Computed values

Hf$_4$N$_8$Nb$_3$Ta (#6) by PBEsol => electronic density of states near the Fermi level (within about 0.4 eV) 0.274 states/eV per atom
La$_8$P$_3$Se$_5$ (#166), V$_\text{Se}^{0}$ defect (site 2 of 3), 32-site supercell by HSE06 => electronic density of states near the Fermi level (within about 0.4 eV) 0.376 states/eV per atom
VRu2Ga (Fm-3m), neutral Ga-on-V antisite, 32-atom cell by HSE06 => electronic density of states near the Fermi level (within about 0.4 eV) 0.245 states/eV per atom
Cu$_4$Mg$_5$Rh (#123), Li$_\text{Mg}$ defect (site 2 of 3), substituted fraction x = 1/20 by r²SCAN => electronic density of states near the Fermi level (within about 0.4 eV) 0.292 states/eV per atom
Cu$_2$GeS$_3$ (#44), In$_\text{Ge}$ defect, substituted fraction x = 1/5 by r²SCAN+D3(BJ)-ATM => electronic density of states near the Fermi level (within about 0.4 eV) 0.245 states/eV per atom
CNSc$_4$Se$_2$ (#10), vanadium incorporated on the Sc sublattice (next to 2 C and 1 N), substituted fraction x = 1/16 by HSE06 => electronic density of states near the Fermi level (within about 0.4 eV) 0.209 states/eV per atom, spin polarization near E$_F$ -10.86 %, net spin magnetization integrated over the cell 2.054 Bohr magnetons, highest spin moment of any atom 2.144 Bohr magnetons
Se$_{10}$Sn$_3$Ta$_2$ (#2), V$_\text{Se}^{0}$ defect (site 2 of 5), 30-site supercell by r²SCAN+D3(BJ) (remark: doubtful: the average over energy may be far from the value at the Fermi level itself, and can even change the other way) => electronic density of states near the Fermi level (within about 0.4 eV) 0.204 states/eV per atom
A15 Nb3Pt (Pm-3n), Lu substituting for Pt, 1 in 8 by AM05 => electronic density of states near the Fermi level (within about 0.4 eV) 1.050 states/eV per atom
As$_2$BiSc$_4$ (#11) by HSE06 => electronic density of states near the Fermi level (within about 0.4 eV) 0.445 states/eV per atom
InNi$_4$Y (#216), V$_\text{In}^{0}$ defect, 24-site supercell by PBEsol => electronic density of states near the Fermi level (within about 0.4 eV) 0.835 states/eV per atom
Pd$_5$Ti$_3$ (#123), Ir$_\text{Ti}$ defect (next to 9 Pd and 5 Ti), substituted fraction x = 1/12 by PBEsol => electronic density of states near the Fermi level (within about 0.4 eV) 0.684 states/eV per atom
RhPtSi (F-43m), neutral Si vacancy, 48-atom cell by r²SCAN => electronic density of states near the Fermi level (within about 0.4 eV) 0.408 states/eV per atom
AgBi$_2$Cu$_3$O$_6$ (#14) by BEEF-vdW => electronic density of states near the Fermi level (within about 0.4 eV) 0.430 states/eV per atom
Si$_3$Y (#139), Co$_\text{Si}$ defect (site 2 of 2), substituted fraction x = 1/24 by HSE06 => electronic density of states near the Fermi level (within about 0.4 eV) 0.295 states/eV per atom
GeRh$_6$Sn$_2$Ti$_3$ (#71) by optB88-vdW => electronic density of states near the Fermi level (within about 0.4 eV) 0.572 states/eV per atom
Al$_4$C$_5$Zr$_2$ (#166), Ag$_\text{Zr}$ defect, substituted fraction x = 1/6 by r²SCAN => electronic density of states near the Fermi level (within about 0.4 eV) 0.253 states/eV per atom
AuFeSb$_4$ (#14) by SCAN+rVV10 => electronic density of states near the Fermi level (within about 0.4 eV) 0.554 states/eV per atom
CoPt4Ni3Si8 (Pm), neutral Co-on-Pt antisite (site 4 of 4), 32-atom cell by r²SCAN+rVV10 => electronic density of states near the Fermi level (within about 0.4 eV) 0.253 states/eV per atom
NiRh (#141), V$_\text{Rh}^{0}$ defect, 36-site supercell by r²SCAN+SOC => electronic density of states near the Fermi level (within about 0.4 eV) 1.612 states/eV per atom
TiMoS2Se2 (P3m1), neutral Ti vacancy, 24-atom cell by HSE06+D3(BJ) (remark: doubtful: the cell, or its vacuum, may be too small for this result) => electronic density of states near the Fermi level (within about 0.4 eV) 0.013 states/eV per atom
AgIn$_5$Y$_3$ (#157) by HSE06 => electronic density of states near the Fermi level (within about 0.4 eV) 0.378 states/eV per atom
Br$_4$I$_2$NbRb$_2$ (#139), V$_\text{I}^{0}$ defect, 36-site supercell by PBEsol (remark: doubtful: a missing or small moment may come from starting with too little spin, or none) => electronic density of states near the Fermi level (within about 0.4 eV) 0.780 states/eV per atom
PtRh$_2$Sn (#123), V$_\text{Sn}^{0}$ defect, 32-site supercell by AM05 => electronic density of states near the Fermi level (within about 0.4 eV) 0.987 states/eV per atom
SeTe$_3$W$_2$, V$_\text{W}^{0}$ defect (next to 2 Se, 4 Te and 2 W) in a sheet, 36-site supercell by r²SCAN+rVV10 => electronic density of states near the Fermi level (within about 0.4 eV) 0.225 states/eV per atom
Al$_4$Ga$_2$PdY (#123), Ga$_\text{i}^{0}$ defect, 32-site supercell by HSE06 => electronic density of states near the Fermi level (within about 0.4 eV) 0.187 states/eV per atom
BiSbSc$_2$ (#166) by BEEF-vdW => electronic density of states near the Fermi level (within about 0.4 eV) 0.222 states/eV per atom
Ca$_2$IrPt$_3$Si$_4$ (#115), V$_\text{Si}^{0}$ defect (site 2 of 3), 30-site supercell by HISS => electronic density of states near the Fermi level (within about 0.4 eV) 0.292 states/eV per atom
CuPdZn$_2$ (#123), Cu$_\text{Zn}^{0}$ defect, 32-site supercell by r²SCAN => electronic density of states near the Fermi level (within about 0.4 eV) 0.320 states/eV per atom
CdGa$_{23}$Sc$_8$ (#123) by HSE06 => electronic density of states near the Fermi level (within about 0.4 eV) 0.282 states/eV per atom
Al$_5$CaRh (#123), Cd$_\text{Al}$ defect (12-fold site), substituted fraction x = 1/20 by r²SCAN+SOC => electronic density of states near the Fermi level (within about 0.4 eV) 0.343 states/eV per atom
Au$_2$In$_3$P$_2$Sb$_3$ (#12) by PBEsol+D3(BJ) => electronic density of states near the Fermi level (within about 0.4 eV) 0.479 states/eV per atom
Al$_3$NiRh$_2$ (#123), V$_\text{Al}^{0}$ defect (8-fold site), 24-site supercell by MS0 => electronic density of states near the Fermi level (within about 0.4 eV) 0.301 states/eV per atom